[r2SCAN] YC₃N₅ (P2₁/c): formation energy = -0.5 eV/atom
[r2SCAN+rVV10] ThMnSiTe (Pmmn): density = 7.19 g/cm³, cohesive energy = 4.95 eV/atom, states at Fermi level = 0.111 per eV per atom
[r2SCAN] CoAl(B3O7)(OH) (Pna21): net magnetic moment = 0.0 μB/atom
[r2SCAN] Ni2CuSi2 (P21/m): volume = 12 Å³/atom
[r2SCAN] Lu₂Zn₂O₅ (R3̄m): volume = 13 Å³/atom
[r2SCAN+rVV10] BaCu₂Te₂ (I4/mmm): formation energy = -0.8 eV/atom
[r2SCAN] FeNiAl₂ (P4/mmm): bulk modulus = 141 GPa
[r2SCAN+rVV10] WSe₃ (tungsten triselenide) (P3): volume = 23 Å³/atom